Computed values

crystal & space group & system & method & remark & result \\
\hline
V_O–2H complex near the a-Al₂O₃/bixbyite In₂O₃(001) interface & - & 0.0 Å deep in bixbyite-phase In₂O₃, relative to interface 1 & HSE & one site in one model; the passivant doesn't stay bonded at the defect; a nearby site is lower; a lower state of another sort isn't counted; its depth differs with its charge; not checked against measurements & passivation reaction energy with respect to H₂ molecules, with the Fermi level at midgap of bixbyite In₂O₃ (negative = exothermic) -1.66 eV \\
single copper adatom on an unsupported perfect monolayer of h-BN & - & at the relaxed adatom position & r2SCAN+rVV10 & - & electrons lost by Cu according to Bader charge analysis 0.01 e; Hirshfeld magnetic moment of Cu 0.82 μ_B; total spin moment of the cell 1 μ_B; minimum Cu–N distance 2.09 Å \\
cyclo[CH2CH2CH2CH2CH2] adsorbed on Al/Co-terminated CoAl(110) & - & - & rev-vdW-DF2 & this method missed its lab check & adsorption energy (negative values indicate binding) -0.53 eV; ΔE_f [CH₄(g)/H₂(g) reference] 2.93 eV \\
silicon & - & interstitial Ca atom, charge +1, spin 1/2, about C3v symmetry, nucleus: Si with 4 Si at 2.35 to 2.36 Å, 8.07 Å from the atom with the most spin, mean of 6 alike & PBEsol on HSE06 geometries & probably depends on the cell's size & net unpaired spin inside the atomic Voronoi polyhedron 0.004 electrons \\
α-alumina & - & As on the Al site, charge state -1, total spin 1/2, approximate point group C3 & HSE & - & spin population summed over all Al atoms 0.02 electrons; spin population summed over all As atoms 0.65 electrons; spin population summed over all O atoms 0.33 electrons \\
In₂O₃ in the amorphous state & - & O atom (bonded to 4 In; to 3 In without the defect; 3.71 Å from the defect) at interstitial H (charge -1; as a hydroxyl; nearest metals In at 2.6 Å, In at 2.7 Å, In at 3.0 Å, In at 3.2 Å and In at 3.2 Å) & HSE06 on r2SCAN geometries & such values missed their lab check; a learned potential made the glass; it may ionize in a larger cell; metals trap two of the electrons, and in HSE06 such forms are almost never as stable as charge +1; includes a lasting rearrangement of the glass & electric quadrupole coupling constant C_Q of the O-17 nucleus 2.74 MHz \\
the aqueous equilibrium [Pd(H2O)4]²⁺ + C3H2O4²⁻ ⇌ [Pd(C3H2O4)(H2O)2] + 2 H2O & - & ligand, in any protonation state: malonate & r2SCAN-D4/SMD//B3LYP-D4 with 12 explicit outer waters & the same calculation in ωB97M-V/SMD missed its lab check; the method's mean absolute error on like measurements is 1.9 log units; a structure keeps a stray imaginary mode & base-10 logarithm of the binding constant K at 25 °C 10.6 \\
wurtzite AlN with Hf on 4.17% of the cation sites and C on 4.17% of the anion sites & - & stress-free, one quasi-random Al46Hf2C2N46 cell & HSE & the same calculation in r2SCAN+rVV10 missed its lab check & ε_xx^∞ (x ⊥ c) 4.34; ε_∞ parallel to c 4.58 \\
borophosphosilicate glass (BPSG) with 3 B and 2 P atoms per 14 Si atoms (Si₂₈B₆P₄O₇₅ cell) & - & reaction Si-O + NH3 → Si-NH2 + H-O of one molecule with one Si-O bond, for one representative 1.61 Å Si–O bond, attacked Si coordinated by 4 O, leaving O by 2 Si, Si–O–Si angle 139° & r2SCAN+rVV10 & barely checked against measurements; the glass is a bond-switching model; probably about 0.2 eV too low, to judge by coupled cluster on molecules; a higher saddle may lie on the way & transition-state energy relative to the gas-phase molecule and pristine glass 1.54 eV; activation barrier ΔE‡ referenced to the molecule's most stable precursor state at the bond 2.04 eV \\
the aqueous equilibrium [HfF3(OH)(H2O)2] ⇌ [HfF3(OH)2(H2O)]⁻ + H⁺ & - & - & r2SCAN-D4/SMD//B3LYP-D4 with 12 explicit outer waters & the same calculation in ωB97M-V/SMD missed its lab check; the method's mean absolute error on like measurements is 2.6 log units & acid dissociation constant (pKa) at 25 °C 5.2 \\
isolated Ti adatom on 2 ML of pseudomorphic Ti on Ta(110) & - & - & transition-state theory on RPBE with PBEsol's prefactor & not checked against measurements; the added element's arrangement is assumed; only a scale, as the barrier is under 3 kT & single-path hopping rate in the most favourable direction at 400 °C 9.8e+10 s⁻¹ \\
gas-phase reaction B(SiMe3)3 → B(SiMe3)2 + SiMe3 & - & - & a collision-limit estimate on ωB97M(2)//PBE0-D3(BJ) & not checked against measurements & common logarithm of an upper bound on the high-pressure-limit rate constant in s⁻¹ at 200 °C -17.7; common logarithm of an upper bound on the high-pressure-limit rate constant in s⁻¹ at 300 °C -10.9; common logarithm of an upper bound on the high-pressure-limit rate constant in s⁻¹ at 400 °C -6.2 \\
OH-terminated anatase TiO₂(001) with 4.7 terminal OH groups per nm² & - & reaction O-H* + TiCl4 → O-TiCl3* + HCl (first ligand exchange), periodic surface cell, 1.28 nm² & r2SCAN+rVV10 & other bonds change too & Ti-O bond length of the newly formed bond in the product 1.74 Å \\
gas-phase dissociative ionization e⁻ + BCl2(dmp) → BCl(dmp) + Cl⁺ + 2 e⁻ & - & dmp: 3-dimethylaminopropyl & r2SCAN-D4//ωB97X-D3(BJ) & not checked against measurements & thermodynamic threshold (T = 0 K) 17.90 eV \\
AlN(0001), with three F for every four top Al atoms & - & etch step *AlF2 + HF(g) → *AlF2-F + H (on 1 N) (HF splitting its H-F bond), supercell cross-section 1.00 nm² & HSE06-D3(BJ)//r2SCAN+rVV10 & not checked against measurements; the polar slab has an unscreened field & activation energy E_a with respect to the adsorbed reactant state 1.34 eV; energy of the transition state with respect to the infinitely separated reactants -0.28 eV \\
amorphous InGaZnO4 (cooled at 3 K/ps) & - & Zn atom (bonded to 4 O; 3.43 Å from the defect) at an O vacancy (charge +2; the missing O was bonded to 2 In and 1 Ga; nearest metals In at 2.5 Å, In at 2.6 Å, Ga at 2.6 Å, Ga at 3.2 Å and Zn at 3.2 Å) & HSE06 on r2SCAN geometries & such values missed their lab check; a learned potential made the glass; the sign means little, as η is near 1 & ⁶⁷Zn quadrupole coupling constant (C_Q) 21.4 MHz \\
wurtzite GaN doped with 16.7% Sc on the cation sites & - & σ = 0, Ga₄₀Sc₈N₄₈ SQS (one configuration), homogeneous P reversal, wurtzite → h-BN-like → inverted wurtzite & LDA & not checked against measurements & ferroelectric switching barrier 323.5 meV per formula unit; end-point energy difference of the switching path (final minus initial) at fixed dopant arrangement 0.3 meV per formula unit \\
filled skutterudite Ge₁₂LaPt₄ & - & after r2SCAN structural relaxation & HSE & - & ρ₀λ product (constant mean free path approximation) 17.0 ×10⁻¹⁶ Ω m² \\
Au3Cd & Pm-3m & - & GGA-PBEsol & not checked against measurements & total Fermi surface area, summed over both spins 34.5 Å⁻²; average Fermi velocity 12.5 ×10⁵ m/s; density of states at the Fermi level 0.302 states/(eV atom) \\
gaseous Ni(NH2NH)Cp & - & - & PBE0-D3(BJ)//ωB97X-D3(BJ) & - & S–T gap (E_triplet − E_singlet) 11.7 kJ/mol \\
O adsorbed on clean Al(100), coverage 0.8 nm⁻² & - & reaction 1/2 O2(g) → O(surface), 1.27 nm^2 surface supercell & RPBE//r2SCAN+rVV10 & r2SCAN+rVV10 missed its lab check; a rebuilt layer, which a real surface needn't reach & average reaction energy from zero to this coverage -3.69 eV \\
non-crystalline In–Ga–Zn oxide with [In]:[Ga]:[Zn] = 2:1:3 & - & In atom (bonded to 5 O; 2.66 Å from the defect) at interstitial H (charge +1; as a hydroxyl; nearest metals Ga at 2.4 Å, In at 2.6 Å, In at 2.7 Å, In at 2.8 Å and In at 3.1 Å) & LAK on r2SCAN geometries & such values missed their lab check, which had only other elements; a learned potential made the glass & ¹¹⁵In C_Q 141 MHz \\
wurtzite cadmium sulfide & - & Al on the Cd site & r2SCAN+rVV10 with HSE06 band edges & this method missed its lab check & most positive stable charge state 1 e; lowest stable charge state 0.00 e \\
the aqueous cleavage of the Si-O bond of SiF2-O in the ring SiF2O(SiH2O)2 (a cluster model of strained SiO2) by acid hydrolysis with H3O⁺ & - & 3 further explicit waters, etchant at 1 mol/L, associative path & LC-ωPBE-D3(BJ)/SMD//B3LYP-D4 & this method missed its lab check; probably too high, as the hydronium must stay beside the bond & free energy of the pre-reaction complex with respect to the isolated reactants at 25 °C 34.8 kJ/mol; ΔG of the first intermediate (adduct) vs. separated reactants at 25 °C 70.3 kJ/mol; free energy of the second transition state (2 hydrogen transfers) with respect to the isolated reactants at 25 °C 75.4 kJ/mol; Gibbs free energy of the second intermediate (adduct) relative to the separated reactants at 25 °C 65.6 kJ/mol; Gibbs free energy change from the separated reactants to the product complex at 25 °C 33.6 kJ/mol \\
aqueous [Ru(CH3N5)(OH)(H2O)4]²⁺ & - & octahedral, doublet, ligand bound by 1 ring N, protonated at ring N; ligand, in any protonation state: 5-aminotetrazolate & B3LYP-D4/C-PCM with 12 explicit outer waters & - & Ru–N(ligand ring) bond length (mean) 2.047 Å; mean bond length ⟨Ru–OH⟩ 1.963 Å; average Ru–OH₂ bond length 2.096 Å; number of solute–H···OH₂ hydrogen bonds to the outer waters 10; hydrogen-bond number N_HB (donor: outer waters, acceptor: solute) 3 \\
Mo in place of Si at the MoSi₂(110) (tetragonal) / TiN(111) (Ti-terminated) coincidence interface & - & one antisite atom per 0.71 nm², 4:9 coincidence of surface cells, 0.1° rotation, TiN strained by 0.9% and 0.6% & r²SCAN & not checked against measurements; an idealized interface, with no sites tried inside the TiN & minimum segregation energy over all sites, relative to a substitutional site in bulk MoSi₂ (negative if bound) -2.23 eV \\
electron-attachment-induced dissociation of gaseous BH₃(thf) into H and a loose complex of fragments with overall formula BH₂(thf)⁻ & - & thf: tetrahydrofuran & PBE0-D3(BJ)//ωB97X-D3(BJ) & not checked against measurements; a ground state's spin is unsure & thermodynamic threshold (T = 0 K) 4.53 eV \\
amorphous In-Zn oxide (In:Zn = 2:1) & - & O atom (bonded to 3 In and 1 Zn at 2.07 to 2.33 Å), defect-free, quenched sample 2 & LAK on r2SCAN geometries & such values missed their lab check; a learned potential made the glass & electric quadrupole coupling constant C_Q of the O-17 nucleus -2.41 MHz \\
GaN(101̄0), initially unterminated, after 2.0 N/nm² were exchanged for 3 Cl each & - & removal of one surface atom as GaCl3(g), 0.99 nm^2 surface supercell & r2SCAN+rVV10 & not checked against measurements; an upper bound & E_removal (easiest site found, any ligands from the surface) 5.00 eV \\
loss of one CH₃CH(CH₂)CH₃ ligand from Al(CH₃CH(CH₂)CH₃)2Cl* to form Al(CH₃CH(CH₂)CH₃)Cl* and CH₃CH(CH₂)CH₃* on aluminum-terminated Al₃Ta(110) & - & - & harmonic transition-state theory on rev-vdW-DF2 & this method missed its lab check on barriers; a pose with a barely broken bond is lower & log10(k_f/s⁻¹) at 200 °C 10.8; log10(k_f/s⁻¹) at 300 °C 11.1; log10(k_f/s⁻¹) at 400 °C 11.3 \\
H_i in a-In-Ga-Zn-O (In:Ga:Zn = 3:2:1) & - & Δμ = 0 relative to ½H₂, E_F = CBM, sample 8 with 174 atoms & r²SCAN & a learned potential made the glass; not checked against measurements & site-minimum formation energy, charge +1 -1.13 eV; formation energy at the most stable site in charge state -1 (hydride only at charge -1) 0.60 eV \\
Ag_i in amorphous Cu₅₀Zr₅₀ & - & initially placed in the largest voids and relaxed, averaged over sites & r²SCAN & not checked against measurements; a learned potential made the glass; other atoms move most in some hops & E_sol at the saddle point of the easiest hop, referenced to bulk Ag 1.54 eV \\